Relaxed structures from a DFT study of Sb substituting for Si at the coincidence interface of C54 TiSi2(001) with Ti-terminated TiN(111)

They can include metastable forms and reference structures, such as a clean host or a free molecule. Learned potentials proposed many of the starting structures, and made any amorphous part.

A periodic cell (N57SbSi83Ti118), relaxed in r2SCAN with the first 59 atoms held:
259
Lattice="11.873 4.1324 0 2.3153 12.3972 0 -0.4881 -0.3071 22.7451" pbc="T T T"
N 1.489 0.721 18.71
N 5.993 2.881 18.668
N 3.136 3.07 18.7
N 7.623 5.269 18.695
N 4.684 5.479 18.718
N 9.222 7.666 18.739
N 3.45 8.088 18.72
N 10.833 10.036 18.676
N 7.937 10.29 18.726
N 2.166 10.709 18.737
N 12.441 12.46 18.709
N 9.554 12.662 18.678
N 6.671 12.865 18.701
N 11.152 15.067 18.676
N 10.489 5.062 18.759
N 1.853 5.725 18.753
N 12.097 7.457 18.769
N 6.315 7.886 18.763
N 5.061 10.464 18.775
Ti 6.109 4.567 19.762
Ti 10.93 11.698 19.77
Ti 0.026 -0.016 19.913
Ti 4.564 2.109 19.883
Ti 1.655 2.391 19.912
Ti 8.968 4.285 19.94
Ti 7.717 6.919 19.888
Ti 4.81 7.104 19.927
Ti 12.232 9.164 19.925
Ti 9.324 9.356 19.869
Ti 3.497 9.743 19.923
Ti 8.077 11.992 19.931
Ti 5.141 12.143 19.874
Ti 12.467 14.15 19.894
Ti 9.672 14.332 19.906
Ti 3.227 4.673 19.955
Ti 10.572 6.721 20.025
Ti 1.941 7.447 19.95
Ti 6.492 9.552 20.028
Si 1.203 1.204 22.134
Si 3.486 2.709 22.093
Si 8.522 5.519 22.101
Si 6.182 6.657 22.086
Si 1.659 9.376 22.079
Si 10.833 9.557 22.088
Si 8.543 10.79 22.101
Si 3.856 11.013 22.117
Si 8.488 13.602 22.071
Si 10.798 15.091 22.109
Si 3.765 5.577 22.229
Si 1.316 6.602 22.236
Ti 6.071 3.892 22.257
Ti 1.279 3.96 22.319
Ti 10.782 3.991 22.339
Ti 3.899 8.213 22.34
Ti 8.494 8.15 22.325
Ti 6.212 12.269 22.303
Ti 10.915 12.4 22.256
Si 10.831 6.714 22.496
Si 6.184 9.599 22.482
Ti 5.423 2.258 1.518
Ti 12.557 14.654 1.528
Si 3.079 3.67 1.623
Si 7.861 3.659 1.586
Si 5.37 5.003 1.597
Ti 7.805 6.384 1.615
Si 3.037 9.113 1.631
Ti 10.184 10.518 1.596
Si 3.066 11.897 1.621
Si 7.847 11.869 1.644
Si 12.608 11.916 1.593
Si 5.351 13.271 1.592
Si 10.115 13.261 1.574
Ti 0.71 2.228 1.715
Si 10.131 5.029 1.687
Ti 3.05 6.387 1.677
Si 5.483 7.771 1.697
Si 10.174 7.777 1.721
Si 7.808 9.118 1.711
Si 12.5 9.124 1.677
Ti 5.394 10.543 1.698
Ti 3.068 2.257 3.748
Si 5.494 3.633 3.722
Si 10.22 11.935 3.726
Si 7.733 13.277 3.717
Si 12.491 13.284 3.731
Ti 10.152 14.654 3.736
Si 0.657 0.833 3.816
Si 10.248 3.636 3.766
Si 0.725 3.654 3.79
Si 3.034 4.996 3.779
Si 7.777 4.974 3.777
Ti 5.443 6.359 3.779
Ti 10.192 6.377 3.828
Si 3.074 7.783 3.773
Si 7.844 7.754 3.804
Si 5.405 9.128 3.797
Si 10.156 9.155 3.782
Ti 3.038 10.523 3.778
Ti 7.806 10.529 3.792
Ti 12.556 10.546 3.761
Si 5.447 11.945 3.79
Ti 8.98 12.595 5.841
Si 4.323 1.606 5.861
Si 1.849 2.897 5.892
Si 6.612 2.934 5.888
Ti 4.262 4.317 5.885
Ti 9.019 4.319 5.931
Si 1.891 5.721 5.878
Si 6.674 5.707 5.932
Si 8.954 7.046 5.946
Si 4.224 7.111 5.856
Ti 6.619 8.439 5.915
Ti 11.367 8.45 5.887
Ti 1.856 8.49 5.881
Si 9.018 9.821 5.896
Si 4.266 9.859 5.902
Si 6.573 11.194 5.888
Si 11.326 11.228 5.867
Ti 4.226 12.588 5.933
Si 11.398 14 5.893
Si 13.679 15.342 5.945
Si 11.436 5.698 5.955
Si 4.168 5.802 7.924
Si 4.221 2.921 8.039
Ti 1.903 4.302 7.984
Si 1.788 7.089 7.97
Si 11.326 7.109 8.031
Ti 4.256 8.458 8.009
Si 6.671 9.865 8.006
Si 11.357 9.866 7.963
Si 9.001 11.201 7.954
Ti 6.587 12.616 7.967
Si 9.042 13.95 7.974
Si 1.946 1.571 8.098
Ti 6.636 4.309 8.088
Si 9.056 5.711 8.091
Si 6.562 7.072 8.089
Ti 8.984 8.459 8.085
Si 1.936 9.839 8.077
Si 4.213 11.174 8.058
Ti 11.364 12.595 8.064
Si 11.32 15.31 8.086
Ti 11.43 4.319 8.158
Si 12.457 9.044 9.937
Si 7.862 11.941 9.923
Ti 0.564 2.236 10.127
Ti 5.591 2.226 10.084
Ti 2.85 6.31 10.073
Ti 10.192 10.518 10.103
Ti 5.536 10.615 10.113
Ti 7.844 6.32 10.169
Si 5.539 8.042 10.245
Si 3.041 8.945 10.206
Ti 12.623 14.772 10.17
Si 7.901 3.57 10.301
Sb 5.228 5.101 10.328
Si 10.151 7.887 10.328
Si 7.859 9.178 10.343
Si 3.315 11.826 10.341
Si 10.163 13.136 10.342
Si 5.607 13.33 10.306
Si 2.816 3.502 10.35
Si 10.187 5.043 10.366
Si 12.482 12.028 10.358
Ti 12.17 9.105 12.401
Ti 8.085 11.935 12.404
Ti 4.446 2.148 12.527
Ti 8.992 4.328 12.533
Ti 3.27 4.789 12.542
Ti 10.577 6.668 12.504
Ti 4.839 7.108 12.512
Ti 1.979 7.426 12.508
Ti 6.428 9.503 12.515
Ti 3.56 9.861 12.481
Ti 5.133 12.142 12.526
Ti 9.694 14.374 12.496
Ti -0.09 0.022 12.553
Ti 1.639 2.383 12.568
Ti 6.203 4.506 12.647
Ti 9.337 9.302 12.561
Ti 10.946 11.739 12.554
Ti 7.72 6.958 12.683
Ti 12.55 14.092 12.669
N 2.983 1.413 13.73
N 0.113 1.662 13.737
N 4.614 3.817 13.718
N 1.723 4.062 13.673
N 6.213 6.211 13.75
N 3.334 6.446 13.729
N 10.723 8.37 13.709
N 4.935 8.811 13.694
N 2.103 9.052 13.718
N 12.346 10.773 13.673
N 9.437 10.993 13.694
N 6.564 11.206 13.67
N 3.652 11.46 13.738
N 11.038 13.391 13.742
N 8.173 13.598 13.68
N 7.526 3.583 13.783
N 9.105 5.997 13.765
N 7.826 8.627 13.76
N 12.669 15.779 13.768
Ti 5.976 2.865 14.933
Ti 3.107 3.094 14.948
Ti 1.833 5.702 14.913
Ti 12.098 7.456 14.929
Ti 3.446 8.108 14.94
Ti 10.842 10.057 14.908
Ti 7.936 10.274 14.931
Ti 5.064 10.485 14.926
Ti 12.454 12.441 14.949
Ti 9.556 12.66 14.913
Ti 6.674 12.867 14.909
Ti 1.488 0.705 14.951
Ti 10.478 5.059 14.966
Ti 7.604 5.273 14.982
Ti 4.727 5.49 14.956
Ti 9.222 7.681 14.976
Ti 6.327 7.882 14.974
Ti 2.198 10.705 14.967
Ti 11.174 15.052 14.976
N -0.009 -0.012 16.241
N 4.481 2.141 16.203
N 1.601 2.379 16.225
N 8.995 4.336 16.237
N 6.095 4.543 16.218
N 3.209 4.766 16.214
N 10.61 6.724 16.235
N 7.722 6.947 16.243
N 4.826 7.16 16.231
N 1.958 7.373 16.216
N 12.216 9.116 16.21
N 9.331 9.331 16.219
N 6.443 9.548 16.232
N 3.575 9.764 16.232
N 10.94 11.716 16.2
N 8.051 11.937 16.203
N 5.184 12.15 16.215
N 12.569 14.115 16.231
N 9.672 14.32 16.21
Ti 2.983 1.426 17.488
Ti 0.114 1.66 17.529
Ti 7.49 3.606 17.471
Ti 4.59 3.824 17.474
Ti 1.722 4.046 17.514
Ti 9.105 5.999 17.524
Ti 6.206 6.221 17.494
Ti 3.337 6.425 17.506
Ti 10.726 8.387 17.507
Ti 7.817 8.603 17.528
Ti 4.951 8.831 17.532
Ti 2.058 9.042 17.503
Ti 12.334 10.778 17.474
Ti 9.438 10.982 17.461
Ti 6.561 11.205 17.51
Ti 3.684 11.435 17.499
Ti 11.061 13.39 17.474
Ti 8.183 13.601 17.472
Ti 12.686 15.789 17.521

A periodic cell (N57SbSi83Ti118), relaxed in r2SCAN with the first 59 atoms held:
259
Lattice="11.873 4.1324 0 2.3153 12.3972 0 -0.4881 -0.3071 22.7451" pbc="T T T"
N 1.489 0.721 18.71
N 5.993 2.881 18.668
N 3.136 3.07 18.7
N 7.623 5.269 18.695
N 4.684 5.479 18.718
N 9.222 7.666 18.739
N 3.45 8.088 18.72
N 10.833 10.036 18.676
N 7.937 10.29 18.726
N 2.166 10.709 18.737
N 12.441 12.46 18.709
N 9.554 12.662 18.678
N 6.671 12.865 18.701
N 11.152 15.067 18.676
N 10.489 5.062 18.759
N 1.853 5.725 18.753
N 12.097 7.457 18.769
N 6.315 7.886 18.763
N 5.061 10.464 18.775
Ti 6.109 4.567 19.762
Ti 10.93 11.698 19.77
Ti 0.026 -0.016 19.913
Ti 4.564 2.109 19.883
Ti 1.655 2.391 19.912
Ti 8.968 4.285 19.94
Ti 7.717 6.919 19.888
Ti 4.81 7.104 19.927
Ti 12.232 9.164 19.925
Ti 9.324 9.356 19.869
Ti 3.497 9.743 19.923
Ti 8.077 11.992 19.931
Ti 5.141 12.143 19.874
Ti 12.467 14.15 19.894
Ti 9.672 14.332 19.906
Ti 3.227 4.673 19.955
Ti 10.572 6.721 20.025
Ti 1.941 7.447 19.95
Ti 6.492 9.552 20.028
Si 1.203 1.204 22.134
Si 3.486 2.709 22.093
Si 8.522 5.519 22.101
Si 6.182 6.657 22.086
Si 1.659 9.376 22.079
Si 10.833 9.557 22.088
Si 8.543 10.79 22.101
Si 3.856 11.013 22.117
Si 8.488 13.602 22.071
Si 10.798 15.091 22.109
Si 3.765 5.577 22.229
Si 1.316 6.602 22.236
Ti 6.071 3.892 22.257
Ti 1.279 3.96 22.319
Ti 10.782 3.991 22.339
Ti 3.899 8.213 22.34
Ti 8.494 8.15 22.325
Ti 6.212 12.269 22.303
Ti 10.915 12.4 22.256
Si 10.831 6.714 22.496
Si 6.184 9.599 22.482
Ti 5.446 2.296 1.519
Ti 12.582 14.69 1.525
Si 3.106 3.711 1.622
Si 7.887 3.698 1.583
Si 5.394 5.038 1.603
Ti 7.831 6.422 1.618
Si 3.061 9.149 1.632
Ti 10.209 10.556 1.599
Si 3.089 11.938 1.619
Si 7.87 11.908 1.641
Si 12.634 11.95 1.589
Si 5.375 13.311 1.592
Si 10.14 13.302 1.576
Ti 0.735 2.272 1.717
Si 10.158 5.073 1.688
Ti 3.077 6.423 1.676
Si 5.508 7.809 1.694
Si 10.201 7.819 1.721
Si 7.833 9.158 1.714
Si 12.526 9.164 1.683
Ti 5.418 10.582 1.696
Ti 3.107 2.305 3.746
Si 5.534 3.681 3.73
Si 10.262 11.983 3.725
Si 7.776 13.325 3.715
Si 12.532 13.335 3.722
Ti 10.19 14.704 3.74
Si 0.699 0.884 3.816
Si 0.768 3.706 3.796
Si 10.28 3.685 3.756
Si 3.078 5.04 3.786
Si 7.816 5.021 3.783
Ti 5.491 6.406 3.784
Ti 10.234 6.427 3.832
Si 3.138 7.823 3.77
Si 7.893 7.803 3.808
Si 5.454 9.174 3.794
Si 10.205 9.2 3.79
Ti 3.081 10.57 3.772
Ti 7.852 10.575 3.792
Ti 12.605 10.594 3.765
Si 5.491 11.99 3.784
Si 4.383 1.677 5.845
Ti 9.037 12.679 5.839
Si 1.911 2.97 5.9
Si 6.669 3.019 5.909
Ti 4.321 4.396 5.905
Ti 9.081 4.403 5.929
Si 1.962 5.8 5.89
Si 6.742 5.772 5.943
Si 4.275 7.14 5.875
Ti 6.676 8.504 5.916
Ti 11.437 8.532 5.905
Ti 1.919 8.569 5.852
Si 4.323 9.931 5.886
Si 9.078 9.897 5.897
Si 6.631 11.267 5.884
Si 11.391 11.314 5.865
Ti 4.287 12.663 5.923
Si 11.452 14.083 5.887
Si 13.742 15.448 5.914
Si 11.5 5.784 5.961
Si 9.014 7.122 5.96
Si 9.079 11.288 7.941
Si 4.322 3.008 8.04
Ti 1.996 4.373 7.981
Si 4.349 5.815 8.035
Si 1.917 7.214 7.957
Si 11.387 7.17 8.048
Ti 4.348 8.544 7.976
Si 6.752 9.93 8.003
Si 1.935 9.956 7.984
Si 11.43 9.995 7.955
Si 4.293 11.265 8.049
Ti 6.66 12.691 7.956
Si 9.124 14.029 7.984
Si 2.017 1.651 8.088
Ti 6.682 4.4 8.146
Ti 11.49 4.415 8.147
Si 9.117 5.799 8.107
Si 6.663 7.153 8.101
Ti 9.085 8.556 8.099
Ti 11.447 12.685 8.054
Si 11.359 15.406 8.085
Si 7.959 12.019 9.904
Si 3.174 9.374 9.983
Ti 5.651 2.334 10.089
Ti 0.656 2.364 10.136
Ti 3.212 6.761 10.066
Ti 10.248 10.6 10.113
Ti 5.614 10.675 10.097
Ti 12.741 14.933 10.144
Sb 0.973 5.193 10.228
Ti 7.831 6.351 10.181
Si 3.168 3.327 10.313
Si 7.927 3.652 10.313
Si 5.181 5.153 10.333
Si 5.564 8.062 10.252
Si 7.891 9.294 10.348
Si 3.408 11.967 10.341
Si 10.259 13.24 10.325
Si 5.771 13.269 10.336
Si 10.227 5.163 10.367
Si 10.093 7.904 10.355
Si 12.589 12.299 10.381
Ti 3.561 9.81 12.423
Ti 8.055 11.912 12.395
Ti -0.082 0.011 12.548
Ti 4.452 2.14 12.522
Ti 9.008 4.329 12.53
Ti 6.192 4.508 12.543
Ti 3.255 4.77 12.485
Ti 10.573 6.668 12.519
Ti 4.847 7.057 12.479
Ti 1.936 7.339 12.509
Ti 6.424 9.485 12.51
Ti 5.13 12.128 12.533
Ti 9.683 14.376 12.496
Ti 1.637 2.368 12.588
Ti 12.096 9.05 12.634
Ti 9.317 9.303 12.578
Ti 10.93 11.731 12.564
Ti 12.535 14.063 12.624
Ti 7.719 6.947 12.686
N 2.983 1.401 13.731
N 0.108 1.645 13.749
N 4.609 3.814 13.685
N 1.721 4.039 13.702
N 6.21 6.186 13.733
N 3.33 6.418 13.717
N 4.923 8.785 13.674
N 2.087 9.018 13.676
N 12.32 10.755 13.708
N 9.419 10.991 13.71
N 6.552 11.19 13.675
N 3.645 11.426 13.72
N 11.031 13.383 13.738
N 8.168 13.589 13.673
N 7.511 3.59 13.753
N 9.1 5.987 13.768
N 10.667 8.341 13.784
N 7.816 8.613 13.766
N 12.67 15.759 13.752
Ti 5.973 2.867 14.915
Ti 3.095 3.089 14.945
Ti 4.72 5.472 14.931
Ti 1.828 5.684 14.942
Ti 3.438 8.087 14.913
Ti 7.921 10.264 14.936
Ti 5.051 10.466 14.913
Ti 2.189 10.686 14.945
Ti 12.442 12.42 14.948
Ti 9.546 12.658 14.913
Ti 6.671 12.862 14.91
Ti 1.486 0.683 14.951
Ti 10.471 5.042 14.965
Ti 7.593 5.257 14.969
Ti 12.092 7.428 14.971
Ti 9.209 7.667 14.998
Ti 6.314 7.868 14.967
Ti 10.822 10.056 14.953
Ti 11.172 15.045 14.958
N -0.012 -0.028 16.233
N 4.481 2.137 16.196
N 1.604 2.364 16.231
N 8.989 4.327 16.231
N 6.09 4.538 16.207
N 3.211 4.757 16.215
N 10.6 6.708 16.249
N 7.708 6.934 16.246
N 4.818 7.149 16.22
N 1.955 7.367 16.216
N 12.209 9.107 16.23
N 9.314 9.323 16.235
N 6.434 9.538 16.229
N 3.568 9.751 16.218
N 10.933 11.718 16.211
N 8.047 11.933 16.205
N 5.181 12.137 16.212
N 12.564 14.11 16.22
N 9.667 14.32 16.201
Ti 2.982 1.423 17.488
Ti 0.113 1.653 17.531
Ti 7.488 3.603 17.465
Ti 4.59 3.821 17.468
Ti 1.723 4.042 17.523
Ti 9.102 5.992 17.526
Ti 6.201 6.216 17.49
Ti 3.337 6.422 17.503
Ti 10.721 8.383 17.517
Ti 7.81 8.599 17.531
Ti 4.947 8.827 17.526
Ti 2.057 9.038 17.495
Ti 12.334 10.777 17.484
Ti 9.433 10.982 17.465
Ti 6.556 11.202 17.508
Ti 3.681 11.428 17.495
Ti 11.059 13.39 17.471
Ti 8.182 13.6 17.473
Ti 12.684 15.784 17.517

A periodic cell (N57SbSi83Ti118), relaxed in r2SCAN with the first 59 atoms held:
259
Lattice="11.873 4.1324 0 2.3153 12.3972 0 -0.4881 -0.3071 22.7451" pbc="T T T"
N 1.489 0.721 18.71
N 5.993 2.881 18.668
N 3.136 3.07 18.7
N 7.623 5.269 18.695
N 4.684 5.479 18.718
N 9.222 7.666 18.739
N 3.45 8.088 18.72
N 10.833 10.036 18.676
N 7.937 10.29 18.726
N 2.166 10.709 18.737
N 12.441 12.46 18.709
N 9.554 12.662 18.678
N 6.671 12.865 18.701
N 11.152 15.067 18.676
N 10.489 5.062 18.759
N 1.853 5.725 18.753
N 12.097 7.457 18.769
N 6.315 7.886 18.763
N 5.061 10.464 18.775
Ti 6.109 4.567 19.762
Ti 10.93 11.698 19.77
Ti 0.026 -0.016 19.913
Ti 4.564 2.109 19.883
Ti 1.655 2.391 19.912
Ti 8.968 4.285 19.94
Ti 7.717 6.919 19.888
Ti 4.81 7.104 19.927
Ti 12.232 9.164 19.925
Ti 9.324 9.356 19.869
Ti 3.497 9.743 19.923
Ti 8.077 11.992 19.931
Ti 5.141 12.143 19.874
Ti 12.467 14.15 19.894
Ti 9.672 14.332 19.906
Ti 3.227 4.673 19.955
Ti 10.572 6.721 20.025
Ti 1.941 7.447 19.95
Ti 6.492 9.552 20.028
Si 1.203 1.204 22.134
Si 3.486 2.709 22.093
Si 8.522 5.519 22.101
Si 6.182 6.657 22.086
Si 1.659 9.376 22.079
Si 10.833 9.557 22.088
Si 8.543 10.79 22.101
Si 3.856 11.013 22.117
Si 8.488 13.602 22.071
Si 10.798 15.091 22.109
Si 3.765 5.577 22.229
Si 1.316 6.602 22.236
Ti 6.071 3.892 22.257
Ti 1.279 3.96 22.319
Ti 10.782 3.991 22.339
Ti 3.899 8.213 22.34
Ti 8.494 8.15 22.325
Ti 6.212 12.269 22.303
Ti 10.915 12.4 22.256
Si 10.831 6.714 22.496
Si 6.184 9.599 22.482
Ti 5.415 2.248 1.521
Ti 12.551 14.643 1.528
Si 7.853 3.646 1.589
Si 3.072 3.66 1.625
Si 5.36 4.991 1.6
Ti 7.797 6.371 1.614
Si 3.028 9.095 1.632
Ti 10.175 10.508 1.599
Si 3.058 11.885 1.619
Si 7.84 11.86 1.643
Si 12.601 11.905 1.594
Si 5.345 13.263 1.586
Si 10.108 13.251 1.577
Ti 0.702 2.218 1.715
Si 10.123 5.019 1.685
Ti 3.042 6.375 1.677
Si 5.475 7.755 1.698
Si 10.165 7.765 1.721
Si 7.8 9.103 1.708
Si 12.494 9.113 1.677
Ti 5.386 10.529 1.695
Ti 3.055 2.242 3.745
Si 5.478 3.619 3.733
Si 10.206 11.924 3.732
Si 7.721 13.264 3.721
Si 12.477 13.271 3.732
Ti 10.134 14.643 3.745
Si 0.644 0.818 3.81
Si 0.709 3.64 3.792
Si 10.229 3.623 3.765
Si 3.02 4.979 3.779
Si 7.763 4.958 3.777
Ti 5.429 6.345 3.787
Ti 10.179 6.362 3.826
Si 7.834 7.739 3.799
Si 3.073 7.764 3.781
Si 5.391 9.112 3.792
Si 10.143 9.139 3.784
Ti 3.021 10.508 3.772
Ti 7.796 10.514 3.784
Ti 12.543 10.534 3.763
Si 5.427 11.933 3.777
Si 4.309 1.596 5.861
Si 1.833 2.877 5.884
Si 6.589 2.922 5.913
Ti 4.238 4.3 5.899
Ti 9.003 4.299 5.933
Si 1.874 5.698 5.878
Si 6.66 5.666 5.938
Si 11.422 5.668 5.949
Si 4.195 7.042 5.883
Si 8.932 7.01 5.938
Ti 6.596 8.404 5.903
Ti 11.345 8.424 5.892
Ti 1.84 8.469 5.88
Si 4.244 9.838 5.885
Si 8.995 9.81 5.894
Si 6.562 11.201 5.858
Si 11.308 11.204 5.873
Ti 4.211 12.568 5.922
Ti 8.96 12.578 5.855
Si 11.377 13.98 5.899
Si 13.657 15.328 5.935
Si 6.561 9.875 7.916
Ti 1.889 4.279 7.971
Si 4.229 5.712 8.043
Si 11.315 7.048 8.025
Si 1.794 7.06 7.97
Ti 4.196 8.441 7.976
Ti 9.003 8.428 8.042
Si 11.358 9.841 7.968
Si 8.956 11.178 7.974
Ti 6.566 12.591 7.964
Si 9.022 13.928 7.996
Si 1.931 1.547 8.078
Si 4.209 2.923 8.056
Ti 6.594 4.293 8.148
Si 9.042 5.699 8.114
Si 6.531 7.021 8.062
Si 1.892 9.828 8.067
Si 4.172 11.161 8.05
Ti 11.341 12.568 8.067
Si 11.292 15.293 8.088
Ti 11.404 4.298 8.157
Si 12.535 9.08 9.947
Si 7.819 12.005 9.958
Ti 0.607 2.226 10.124
Ti 5.56 2.261 10.092
Ti 2.878 6.307 10.089
Si 5.233 7.771 10.121
Ti 5.466 10.533 10.104
Ti 10.188 10.51 10.105
Ti 7.661 6.125 10.178
Si 2.969 8.962 10.191
Ti 12.587 14.746 10.171
Si 2.929 3.501 10.315
Si 7.88 3.499 10.323
Si 10.376 7.894 10.319
Si 3.28 11.807 10.339
Si 12.473 11.978 10.346
Si 10.148 13.134 10.337
Si 5.567 13.314 10.287
Si 5.073 5.073 10.364
Si 10.172 5.051 10.362
Sb 7.795 8.982 10.374
Ti 12.173 9.11 12.409
Ti 8.097 11.954 12.432
Ti 4.45 2.154 12.521
Ti 8.987 4.332 12.524
Ti 6.194 4.518 12.544
Ti 3.288 4.785 12.515
Ti 10.593 6.666 12.516
Ti 4.844 7.087 12.491
Ti 1.98 7.427 12.511
Ti 3.555 9.859 12.474
Ti 5.129 12.143 12.519
Ti 9.697 14.376 12.503
Ti -0.086 0.024 12.556
Ti 1.653 2.388 12.566
Ti 9.37 9.314 12.613
Ti 6.405 9.535 12.598
Ti 10.95 11.747 12.551
Ti 7.738 6.97 12.67
Ti 12.555 14.099 12.675
N 2.987 1.413 13.726
N 0.12 1.666 13.736
N 4.623 3.823 13.702
N 1.73 4.066 13.666
N 6.225 6.209 13.731
N 3.342 6.443 13.715
N 10.735 8.369 13.728
N 4.927 8.806 13.698
N 2.105 9.052 13.72
N 12.352 10.779 13.677
N 9.446 11.002 13.714
N 6.568 11.221 13.688
N 3.651 11.461 13.738
N 11.043 13.395 13.746
N 8.174 13.606 13.683
N 7.51 3.597 13.758
N 9.108 6.002 13.759
N 7.833 8.631 13.778
N 12.668 15.784 13.765
Ti 5.978 2.875 14.919
Ti 3.108 3.097 14.941
Ti 4.731 5.489 14.937
Ti 1.843 5.702 14.908
Ti 12.105 7.457 14.933
Ti 3.453 8.109 14.938
Ti 10.855 10.064 14.921
Ti 5.058 10.491 14.938
Ti 9.561 12.666 14.921
Ti 6.672 12.871 14.915
Ti 1.488 0.709 14.95
Ti 10.479 5.06 14.967
Ti 7.604 5.27 14.961
Ti 9.222 7.681 14.983
Ti 6.329 7.884 14.976
Ti 7.941 10.279 14.95
Ti 2.196 10.706 14.969
Ti 12.457 12.445 14.952
Ti 11.173 15.059 14.971
N -0.009 -0.01 16.24
N 4.484 2.147 16.2
N 1.607 2.38 16.226
N 8.992 4.339 16.233
N 6.096 4.546 16.208
N 3.215 4.768 16.208
N 10.613 6.723 16.237
N 7.723 6.945 16.24
N 4.829 7.158 16.226
N 1.959 7.373 16.215
N 12.223 9.117 16.212
N 9.335 9.332 16.225
N 6.443 9.547 16.236
N 3.572 9.764 16.235
N 10.943 11.72 16.206
N 8.053 11.942 16.209
N 5.184 12.154 16.219
N 12.567 14.119 16.23
N 9.671 14.327 16.207
Ti 2.984 1.428 17.489
Ti 0.116 1.66 17.529
Ti 7.49 3.608 17.467
Ti 4.591 3.826 17.471
Ti 1.725 4.047 17.513
Ti 9.105 5.998 17.523
Ti 6.206 6.22 17.488
Ti 3.338 6.425 17.503
Ti 10.727 8.386 17.51
Ti 7.817 8.603 17.532
Ti 4.951 8.83 17.534
Ti 2.058 9.042 17.502
Ti 12.336 10.778 17.476
Ti 9.44 10.984 17.466
Ti 6.561 11.206 17.515
Ti 3.684 11.436 17.499
Ti 11.062 13.393 17.474
Ti 8.184 13.604 17.473
Ti 12.685 15.79 17.521
